Calculated properties

* palladium diantimonide/c-BN(110) metal-semiconductor junction: r2SCAN with HSE06 band edges (remark: this method failed its lab check) electron injection barrier 2.45 eV, hole injection barrier 3.34 eV
* TiOs/aluminum nitride (000-1) metal-semiconductor junction: r2SCAN with HSE06 band edges (remark: this method failed its lab check) electron injection barrier 2.73 eV, hole injection barrier 2.87 eV
* cubic scandium monoselenide (100)/defect chalcopyrite zinc aluminum telluride (100): r2SCAN+rVV10 with HSE06 band edges (remark: this method failed a lab check: a barrier's change between two metals on one substrate) electron injection barrier 0.81 eV, hole injection barrier 1.38 eV
* amorphous lutetium scandate gate dielectric on gallium nitride: r2SCAN with hybrid band edges (remark: a learned potential made the glass; this method failed a lab check: barrier for electrons) conduction band offset (CBO, LuScO3 minus GaN) 1.754 eV
* amorphous Si0.9Al0.1N1.3 gate dielectric on Ga2AsSb: r2SCAN with hybrid band edges (remark: a learned potential made the glass; this method failed its lab check) conduction band offset (CBO, Si0.9Al0.1N1.3 minus Ga2AsSb) 2.517 eV, valence band offset (VBO, barrier for holes from Ga2AsSb into Si0.9Al0.1N1.3) 1.819 eV
* body-centered cubic tantalum(110)/monoclinic niobium pentoxide (001): r2SCAN+rVV10 with HSE06 band edges (remark: this method failed a lab check: a barrier's change between two metals on one substrate) electron injection barrier 0.55 eV, hole injection barrier 3.56 eV
* Zr5Si3/silicon(111) metal-semiconductor junction, with Te segregated at the interface: r2SCAN with HSE06 band edges (remark: this method failed its lab check) electron injection barrier 0.30 eV, hole injection barrier 0.82 eV
* tetragonal VNi3(001)/monoclinic scandium niobate (010): r2SCAN+rVV10 with HSE06 band edges (remark: this method failed a lab check: a barrier's change between two metals on one substrate) electron injection barrier 1.23 eV, hole injection barrier 3.90 eV
* calcium monosilicide/cadmium telluride (110) metal-semiconductor junction: r2SCAN with HSE06 band edges (remark: this method failed a lab check: a barrier's change between two contacts on one III–V crystal; this method failed a lab check: a barrier's change between two nitrides or other such compounds on Si or Ge) electron injection barrier -0.27 eV, hole injection barrier 1.51 eV
* antimony/InGaAs2(001) metal-semiconductor junction: r2SCAN with HSE06 band edges (remark: this method failed a lab check: a barrier's change between two contacts on one III–V crystal; this method failed a lab check: a barrier's change between two nitrides or other such compounds on Si or Ge) electron injection barrier -0.22 eV, hole injection barrier 0.74 eV
* NbB on Si(110): r2SCAN with HSE06 band edges (remark: this method failed its lab check) electron injection barrier 0.50 eV, hole injection barrier 0.62 eV
* Sn(100) on In2O3(110) (bixbyite structure): r2SCAN+rVV10 with HSE06 band edges electron injection barrier -0.17 eV
* amorphous Be0.6La0.4O1.03N0.11 on GaN: r2SCAN with hybrid band edges (remark: a learned potential made the glass; this method failed a lab check: barrier for electrons) conduction band offset (CBO, Be0.6La0.4O1.03N0.11 minus GaN) 1.811 eV
* In_Si substitutional impurity at the NiSi2(001)∥Si(001) interface, 1.69×10¹⁴ per cm²: r²SCAN (remark: an idealized interface; this method failed its lab check) Φ_Bn 0.17 eV, hole Schottky barrier height 0.61 eV
* hexagonal LaZn5(10-10)/orthorhombic perovskite barium titanate (100): r2SCAN+rVV10 with HSE06 band edges (remark: this method failed a lab check: a barrier's change between two metals on one substrate) electron injection barrier 0.22 eV, hole injection barrier 3.30 eV
* L12 TmIn3(110)/orthorhombic perovskite lanthanum chromite (100): r2SCAN+rVV10 with HSE06 band edges (remark: this method failed a lab check: a barrier's change between two metals on one substrate; 4f levels left out) electron injection barrier 1.51 eV, hole injection barrier 2.90 eV